Calculated properties

At the harmonic transition-state theory on rev-vdW-DF2 level, cleavage of hydrogen from surface-bound CH3NCH2, with CH2NCH2 and H both staying adsorbed, on tetragonal WSi2(112) terminated by silicon (remark: this method missed its lab check on barriers) shows a log10 of the reverse rate constant in s⁻¹ at 300 °C, per site at unit coverages of 2.7 and a log10 of the reactive uptake coefficient per gas-surface collision at T = 300 °C of 0.0. According to DD-r2SCAN, a monovacancy in Ge (net spin 1 μB at charge -1 and 2 μB at charge -2, in a metastable form at charge -1) (remark: the spin is unsure; depends on the cell's size; the carrier changes its orbital on the way; such barriers missed their lab check, and real ones can be far lower) has a nonradiative electron capture barrier in the Marcus approximation, charge state -1 before capture of 0.81 eV and a hole capture barrier from Marcus theory (initial charge state -2) of 0.68 eV. At the ωB97X-D3(BJ) level, the vapor-phase abstraction reaction of HfI4 with hydrogen atoms producing HfI3 and HI shows a ΔS_r(T = 298 K, P = 1 bar) of 61.8 J/(mol K) and a ΔZPE_rxn of 12.0 kJ mol⁻¹. At the r2SCAN + transition-state theory with r2SCAN vibrations level, the Ta adatom on Si-terminated C40 TaSi2(10-10) (top atoms shifted to the lowest form found in the cut's own cell) (remark: this method missed its lab check on pure metals' adatoms; its lowest form is Ta on Si's site plus Si adatom; a lower path may exist; uses lower magnetic states in which it wasn't relaxed; this form of the face wouldn't be stable in equilibrium) shows a lg D_defect (D in cm²/s, 300 °C, ⊥ [010]) of -20.8, a log10(δD_s / cm³ s⁻¹) at 100 °C across [010], stoichiometric crystal of -62.1, a log10(δD_s / cm³ s⁻¹) at 300 °C across [010], stoichiometric crystal of -43.7 and a log10(δD_s / cm³ s⁻¹) at 400 °C across [010], stoichiometric crystal of -38.6. At the r2SCAN+rVV10 level, the removal of one surface atom as WF6(g) on clean W(110) surface after uptake of 10.6 F atoms/nm² (0.85 nm² cell) (remark: not checked against measurements; an upper bound) shows a ΔE_rem (minimum over sites found, any ligands supplied by the surface) of 6.81 eV. At the DFT (r2SCAN) level, an O atom (bonded to 2 In and 2 Zn at 1.93 to 2.20 Å) in amorphous In-Ga-Zn oxide (In:Ga:Zn = 4:1:1) (defect-free, quenched sample 4) (remark: such values missed their lab check; a learned potential made the glass) shows a NQCC C_Q for ¹⁷O of 2.17 MHz and an asymmetry parameter of the nuclear quadrupole interaction of 0.86. According to harmonic transition-state theory on r2SCAN+rVV10//rev-vdW-DF2, the reaction AlH2(acac)* → AlH(acac)* + H* on Ni(111) (acac: acetylacetonate) (remark: the same calculation in rev-vdW-DF2 missed its lab check on barriers; a bond is so stretched that an adsorbate may be little more than its pieces; a pose with a barely broken bond is lower) has a lg(k_fwd/s⁻¹) at 200 °C of 12.9, a lg(k_fwd/s⁻¹) at 300 °C of 12.9 and a lg(k_fwd/s⁻¹) at 400 °C of 12.9. According to ωB97X-D3(BJ), gaseous Ti(OtBu)⁺ (triplet, rearranged, cation of: (tert-butoxo)titanium) has a ZPE of 3.436 eV. According to PBEsol + Boltzmann transport, B19 WIr (remark: the same calculation in r2SCAN missed its lab check) has an a-axis phonon-limited resistivity at 673 K of 23.0 μΩ-cm, a phonon-limited electrical resistivity along b at 673 K of 22.9 μΩ-cm, a ρ_c(673 K), phonon-limited of 24.5 μΩ-cm and a direction-averaged phonon-limited resistivity at 673 K of 23.4 μΩ-cm. At the HSE06-D3(BJ)//r2SCAN+rVV10 level, the reaction O-H* + Hf(NMe2)4 → O-Hf(NMe2)3* + HNMe2 (Hf(NMe2)4 = tetrakis(dimethylamido)hafnium) at a full inhibitor layer of bis(dimethylamino)dimethylsilane (bound by SiMe2(NMe2)2 + H* → SiC4H12N* + C2H7N; 1.4 per nm²) on Cu2O(100) surface bearing 5.6 bridging OH groups per nm², representing the native oxide of copper (1.43 nm² cell) (remark: not checked against measurements) shows a reaction energy to the adsorbed products, relative to the separated reactants of -1.53 eV and a reaction energy between isolated reactants and isolated products of -1.12 eV. At the HISS level, a Ge dangling bond (backed by two Si and one Ge) with added H near the interface of SiO2 on relaxed Si0.5Ge0.5(001) (1.4 Å into the Si0.5Ge0.5 from interface 1) (remark: one site in one model; a lower structure may be missing; the same calculation in HSE06 missed its lab check) shows a passivation energy ΔE_pass w.r.t. molecular H2 at E_F − E_VBM = E_g/2 in Si0.5Ge0.5 (< 0 if exothermic) of -0.88 eV. According to DFT (r2SCAN), the Mg–vacancy pair moving on the In sublattice in bixbyite In2O3 (path: the lowest for long-range travel, charge -4) (remark: the pair may not be bound; a rival form or path lies close; not checked against measurements) has a lowest principal component of the activation elastic dipole tensor, transition state minus the orientation average of the ground state (positive if the crystal expands) of -3.9 eV, an intermediate principal component of the activation elastic dipole, saddle point minus orientation-averaged ground state (positive if it expands the crystal) of 0.2 eV and a largest eigenvalue of ΔP_ij = P_ij(saddle) − ⟨P_ij(ground state)⟩ averaged over orientations (positive for lattice expansion) of 12.5 eV. According to ωB97M-V//ωB97X-D3(BJ), gas-phase fragmentation of the SOF⁻ anion to SO⁻ and atomic fluorine (remark: not checked against measurements) has a reaction energy for dissociation at 0 K of 3.92 eV. According to harmonic transition-state theory on optB88-vdW//rev-vdW-DF2, CHCHCHCHC* → CCHCHCHC* + H* on the Al-terminated θ-CuAl2(001) surface (remark: the same calculation in rev-vdW-DF2 missed its lab check on barriers) has a lg(k_fwd/s⁻¹) at 200 °C of 5.5, a lg(k_fwd/s⁻¹) at 300 °C of 6.9, a lg(k_fwd/s⁻¹) at 400 °C of 7.9 and a log10 of the reverse rate constant in s⁻¹ at 300 °C, per site at unit coverages of 6.1. According to HISS, Al on In's site with added H near the interface of amorphous HfO2 on amorphous In2O3 (6.7 Å into the amorphous In2O3 from interface 1) (remark: one site in one model; shallow levels aren't counted) has a charge state stable throughout the band gap of amorphous In2O3 of 1 e. At the LAK on r2SCAN geometries level, an O atom (bonded to 2 In and 1 Ga at 1.86 to 2.14 Å) in a-InGaZnO4 at a low density of 4.75 g/cm³ (defect-free, quenched sample 7) (remark: such values missed their lab check; a learned potential made the glass) shows a NQCC C_Q for ¹⁷O of 4.30 MHz. According to transition-state theory on optB88-vdW//r2SCAN+rVV10, the reaction C4H9S* + H2 → BuSH + H* at a full inhibitor layer of butanethiol (bound by BuSH + OH* → C4H9S* + H2O; 3.1 per nm²) on amorphous Ta2O5 with 4.7 OH per nm² (1.27 nm² cell, gas at 10 Pa) (remark: r2SCAN+rVV10 missed its lab check on layers' densities and losses; one patch of a glass that a learned potential made; the slab has a lower form) has a log10 of the net rate per site in s⁻¹ at 150 °C, for this reaction in the absence of competing ones of -12.6, a log10 of the net rate per site in s⁻¹ at 250 °C, for this reaction in the absence of competing ones of -9.4, a log10 of the net rate per site in s⁻¹ at 350 °C, for this reaction in the absence of competing ones of -7.4 and a log10 of the net rate per site in s⁻¹ at 450 °C, for this reaction in the absence of competing ones of -6.0. According to PBEsol on rescaled r2SCAN geometries, oxygen trapped by the titanium vacancy in Ti5Si3 (#193) (the lowest of the inequivalent Ti sites, O next to 5 Ti) (remark: not checked against measurements; includes the vacancy's move to another kind of site; a site further from the vacancy may bind it more) has an interstitial O–vacancy binding energy without zero-point correction (positive = attractive) of -0.64 eV and an O–vacancy binding energy (relative to interstitial O, positive for attraction, with r2SCAN ZPE correction) of -0.64 eV. According to PBEsol on HSE06 geometries, Mn at the Hf position in monoclinic HfO2 (charge +2, spin 5/2, about C1 symmetry, nucleus: O with 1 Mn at 2.01 Å and 3 Hf at 2.21 to 2.58 Å, 2.01 Å from the atom with the most spin) has a ¹⁷O Fermi contact term of -1.65 MHz, an axial component of the ¹⁷O hyperfine tensor, (A∥ − A_iso)/2 of -3.24 MHz, a quadrupolar coupling constant χ of oxygen-17 of -2.49 MHz and a net spin within the atom's Voronoi cell of 0.118 electrons. According to r2SCAN+rVV10, the antipolar Pbca phase of ZrO2 with Mg substituted on 3.12% of the cation sites and 1.56% of the O sites vacant for charge compensation (clamped to the polar phase's (001) plane at +2% biaxial strain, in its own lowest orientation, one quasi-random Zr31MgO63 cell) (remark: not checked against measurements) has a computed band gap E_g (counting any defect levels) of 4.12 eV. At the hybrid DFT (HSE06) level, a pair made of Sn at the Si position and an O vacancy defect in alpha-quartz SiO2 (#154) (charge +1, spin 1/2, about C1 symmetry, nucleus: O with 2 Si at 1.62 to 1.63 Å, 3.35 Å from the atom with the most spin) (remark: this charge is never the stable one) shows a spin-up minus spin-down p occupation in the atom's PAW sphere of 0.006 electrons. At the r2SCAN+rVV10 level, Hf substituting for Al at the 180° domain wall on (10-10) in wurtzite AlN (the zigzag inversion boundary IDB*, charge +1, one defect per 93 Å² of wall) shows a shortest hafnium bond at the most stable domain-wall position of 2.00 Å, a q_Bader(Hf) at the most stable domain-wall site of 2.34 e, a shortest bond length of Hf in the energetically favoured domain of 2.02 Å and an AIM charge of Hf (Bader partitioning) in the domain of lowest energy of 2.33 e. According to r2SCAN+rVV10//rev-vdW-DF2, the CH3C adsorbate on an ε-TaN(10-11) slab with N termination (remark: the same calculation in rev-vdW-DF2 missed its lab check) has an E_form using CH4 gas and H2 gas as references of 0.91 eV. According to PBEsol (partly with r2SCAN force constants) + T-matrix and Boltzmann transport, the C interstitial in cubic BAs (charge +1, 1 unpaired electron, no free-carrier scattering, 1e20 defects/cm³) (remark: the same calculation in r2SCAN missed its lab check on dopants that give free carriers; leaves out scattering by the defect's spin or reorientation; from a small supercell, whose images affect the defect strongly) has a drop in κ_lat at T = 300 K of 88 % and a 300 K thermal resistivity rise due to defects of 5.9 m K/kW.